Computed values

| Formula | Symmetry | System | Theory | Remark | Result |
|---|---|---|---|---|---|
| VC | Fm-3m | interstitial B, most stable site, B next to 4 C and 4 V, B taken from B2H6 with release of H2 | r2SCAN+rVV10 on rescaled r2SCAN geometries | not checked against measurements; run without spin, though r2SCAN would give the crystal moments | solution energy (without zero-point energy) 1.83 eV; solution energy (with zero-point energy from r2SCAN) 1.52 eV |
| Mo2C | Pbcn | Sn on C's site | r2SCAN | not checked against measurements | solution energy (against bulk Sn and diamond) 7.38 eV |
| B2 Ti1 | P6/mmm, #191 | substitutional Sc on the Ti site, chemical potentials bounded by the elemental phases or spontaneous vacancy formation, competing compounds not considered | RPBE on r2SCAN geometries | not checked against measurements; may not be converged with the cell's size | solution energy (Ti-rich, Sc from bulk Sc) 0.63 eV; solution energy (B-rich, Sc from bulk Sc) -2.48 eV |
| N1 Ta1 | P-6m2, #187 | substitutional Sn on the Ta site | RPBE on r2SCAN geometries | not checked against measurements | solution energy (against bulk Sn and bulk Ta) 4.96 eV |